- a-InGaZnO<sub>4</sub> at a low density of 5.24 g/cm³, Zn atom (neighbours O at 1.91, 1.95 and 2.13 Å; H at 1.68 Å; nearest metal Zn at 2.85 Å; 1.68 Å from the defect) at an O vacancy holding one H (charge 0; as H on metal; the missing O was bonded to 1 In and 2 Zn; nearest metals Zn at 1.6 Å, Zn at 2.0 Å, In at 2.1 Å, Zn at 3.8 Å and In at 4.0 Å): HSE06 on r2SCAN geometries (remark: a learned potential made the glass; it may ionize in a larger cell; this form is never the stable one in HSE06) s contribution to the local spin moment in the PAW sphere 0.019 electrons, atomic p spin population (PAW sphere) 0.019 electrons, n<sub>d</sub>↑ − n<sub>d</sub>↓ in the atom's PAW sphere 0.004 electrons
- amorphous Ga<sub>2</sub>O<sub>3</sub> (a-Ga<sub>2</sub>O<sub>3</sub>), H atom (neighbours Ga at 1.58 Å (which has 3 O), Ga at 1.73 Å (5 O); nearest O at 2.46 and 2.48 Å) at an O vacancy with one H 3.4 Å away (charge 0; as H on metal; the missing O was bonded to 3 Ga; the metals nearest to the vacant site are Ga at 2.2 Å, Ga at 2.4 Å, Ga at 2.6 Å, Ga at 3.1 Å and Ga at 3.3 Å): LAK on r2SCAN geometries (remark: a learned potential made the glass; this form is never the stable one in HSE06) s contribution to the local spin moment in the PAW sphere 0.003 electrons
- amorphous multicomponent oxide with In, Ga and Zn cations in a mole ratio of 5:1:6, Zn atom (neighbours O at 1.93, 1.96, 2.02 and 2.07 Å; nearest metal In at 2.86 Å; 4.72 Å from the defect) at an O vacancy with one H 2.4 Å away (charge 0; as H on metal; the missing O was bonded to 2 In and 2 Zn; the metals nearest to the vacant site are In at 1.8 Å, In at 2.0 Å, In at 2.5 Å, Zn at 2.5 Å and Zn at 2.8 Å): DFT-r2SCAN (remark: a learned potential made the glass; it may ionize in a larger cell; this form is never the stable one in HSE06) s contribution to the local spin moment in the PAW sphere 0.003 electrons, atomic p spin population (PAW sphere) 0.002 electrons, n<sub>d</sub>↑ − n<sub>d</sub>↓ in the atom's PAW sphere 0.002 electrons
- amorphous multicomponent oxide with In, Ga and Zn cations in a mole ratio of 5:1:3, In atom (neighbours O at 2.12, 2.18, 2.19, 2.22, 2.29 and 2.54 Å; nearest metal Zn at 3.01 Å; 6.35 Å from the defect) at an O vacancy holding one H (charge 0; as H on metal; the missing O was bonded to 1 Ga and 2 Zn; nearest metals Zn at 1.6 Å, Zn at 2.0 Å, Ga at 2.3 Å, In at 3.1 Å and Ga at 3.4 Å): DFT-r2SCAN (remark: a learned potential made the glass; it may ionize in a larger cell; this form is never the stable one in HSE06) s contribution to the local spin moment in the PAW sphere 0.003 electrons, atomic p spin population (PAW sphere) 0.001 electrons, n<sub>d</sub>↑ − n<sub>d</sub>↓ in the atom's PAW sphere 0.001 electrons